[r2SCAN+rVV10] Hg2Cd2ZnSe5 [C2], (30-1) surface: surface energy = 0.4 J/m²
[the Boltzmann equation for a metal (r2SCAN, scaled by Ziman's formula, with PBEsol's spin-orbit correction)] PtAg2 intermetallic [No. 164]: phonon-limited resistivity at 77 K by Ziman's formula in r2SCAN, with any correction for spin-orbit coupling = 0.83 μΩ cm
[r2SCAN+U] platinum vanadium oxide (PtVO4) [No. 65]: bulk modulus = 265 GPa
[r2SCAN] sodium lead fluoride (NaPbF3) [No. 161]: bulk modulus = 34 GPa
[r2SCAN] Fe6Ga5 intermetallic [No. 12]: magnetic moment = 1.3 μB per atom
[r2SCAN+U] MnTi2O2(PO4)2 [No. 14]: density = 3.49 g/cm³, energy above competing phases = 0 meV/atom
[r2SCAN] zircon-type LuVO4 [No. 141]: lattice thermal conductivity in its best direction at 300 K by the Boltzmann equation in r2SCAN = 7.71 W/(m K)
[Boltzmann equation in PET-MAD, on a structure that the potential relaxed and DFT didn't] TaON [No. 14], temperature: 300: share of the lattice thermal conductivity that is tunnelling between modes at 300 K by the Boltzmann equation in a learned potential = 1.32 %, share of the heat-carrying phonons' scattering that is by four-phonon collisions at 300 K by the Boltzmann equation in a learned potential = 2.3 %, free path beyond which half of the heat is carried at 300 K by the Boltzmann equation in a learned potential = 55.6 nm, lattice thermal conductivity along a at 300 K by the Boltzmann equation in a learned potential = 20.81 W/(m K), lattice thermal conductivity along b at 300 K by the Boltzmann equation in a learned potential = 22.78 W/(m K), lattice thermal conductivity along c at 300 K by the Boltzmann equation in a learned potential = 22.17 W/(m K)
[r2SCAN] Cr2SiB2 [No. 65]: root-mean-square Fermi velocity = 3.29 10⁵ m/s, plasma frequency along a = 2.35 eV, plasma frequency along b = 2.62 eV, plasma frequency along c = 3.95 eV
[Meep, on r2SCAN+rVV10 with the gap of HSE06] spinel Sn3N4 [Fd-3m], gap: HSE06, wavelength: 193, period: 100, width: 30, height: 200: wire-grid extinction ratio at 193 nm = 42.7 dB, wire-grid transmittance at 193 nm = 8 %
[r2SCAN] Cr2Si [I4/mcm], no spin: formation energy = 0.0 eV per atom
[r2SCAN] Sc4Zn intermetallic [No. 139]: mean ε2 of the transitions between bands from 800 to 2500 nm = 30.1, mean absorption of a small sphere in water from 700 to 1350 nm = 8.2 μm² per μm³, mean absorption of a small sphere in water from 400 to 700 nm = 21.0 μm² per μm³